First-principles data

1. Ba3SnS4 (space group Pmm2), neutral S vacancy (next to 6 Ba), 32-atom cell: r²SCAN (remark: doubtful: the moment doesn't fit the electron count, so bands are partly filled on this k-mesh) net spin moment of the cell 0.953 μB, largest spin moment on one atom 0.025 μB
2. MgHN (space group Ama2), substitutional C on the N site (C_N), site fraction 1/16: LDA net spin moment of the cell 1 μB, largest spin moment on one atom 0.603 μB
3. CuC₂N₃ (space group Cmcm), substitutional Se on the N site (Se_N) (next to 1 C), site fraction 1/24: r²SCAN net spin moment of the cell 1 μB, largest spin moment on one atom 0.238 μB
4. Ba3Hf2ZrO9 (space group P-3m1), Ta substituting for Hf, 1 in 6: r²SCAN (remark: doubtful: the moment doesn't fit the electron count, so bands are partly filled on this k-mesh) net spin moment of the cell 0.556 μB, largest spin moment on one atom 0.110 μB